Computed values

## NaMo2(PO4)3 (No. 5), element: O
r²SCAN+U results
surface oxygen vacancy formation energy: 3.49 eV

## Cs2PbW3O12 (No. 212)
r2SCAN meta-GGA results
surface oxygen vacancy formation energy: -1.34 eV

## FeSc4V3O16 (P-4m2), element: O, face: (1 0 0)
r²SCAN+U results
surface oxygen vacancy formation energy: -0.30 eV

## Tl2WO6 (P321), element: O
r2SCAN meta-GGA results
surface oxygen vacancy formation energy: 0.19 eV

## orthorhombic CaVO3 (Pnma), element: O
r²SCAN+U results
surface oxygen vacancy formation energy: 4.67 eV

## Ca4NiHf3O12 (No. 2), element: O
r²SCAN+U results
surface oxygen vacancy formation energy: -0.36 eV

## FeAlO3 (No. 148)
r²SCAN+U results
surface oxygen vacancy formation energy: 3.36 eV

## Na3Bi2O6 (No. 13), element: O
r2SCAN meta-GGA results
surface oxygen vacancy formation energy: -0.34 eV